| crystal | system | theory | remark | result |
|---|---|---|---|---|
| α-cristobalite SiO2(101) with a single-silanol density of 4.9 nm⁻² | reaction O-SiCl3* + N2H4 → O-SiCl2(NHNH2)* + HCl (co-reactant's ligand exchange; following O-H* + SiCl4 → O-SiCl3* + HCl; the grafted Si is bonded to one O of the surface), simulation box cross-sectional area: 1.63 nm2 | transition-state theory on r2SCAN+rVV10 | this method missed its lab check on barriers; a lower path may exist; the products lie above the transition state | log10 of the rate of crossing the barrier in s⁻¹ (from the gas at 1 Torr, per free site, 300 °C) 4.7; log10 of the rate of crossing the barrier in s⁻¹ (from the gas at 1 Torr, per free site, 400 °C) 4.1; log10 of the rate constant of crossing the barrier in s⁻¹ (from the adsorbed state, 100 °C) 5.8; log10 of the rate constant of crossing the barrier in s⁻¹ (from the adsorbed state, 200 °C) 7.1; log10 of the rate constant of crossing the barrier in s⁻¹ (from the adsorbed state, 300 °C) 8.0; log10 of the rate constant of crossing the barrier in s⁻¹ (from the adsorbed state, 400 °C) 8.6 |
| Ge(111), with one H on each top Ge atom | etch step (*Ge)SiHCl2 + HCl(g) → *GeH + SiHCl3(g) (HCl breaking the last Si-Ge back bond), 1.25 nm² cell | transition-state theory on r2SCAN+rVV10 | this method missed its lab check on barriers | log10 of the rate of crossing the barrier in s⁻¹ (from the gas at 1 Torr, per free site, 25 °C) -18.5; log10 of the rate of crossing the barrier in s⁻¹ (from the gas at 1 Torr, per free site, 250 °C) -9.4; log10 of the rate of crossing the barrier in s⁻¹ (from the gas at 1 Torr, per free site, 600 °C) -4.4; log10 of the rate constant of crossing the barrier in s⁻¹ (from the adsorbed state, 25 °C) -13.2; log10 of the rate constant of crossing the barrier in s⁻¹ (from the adsorbed state, 250 °C) -2.9 |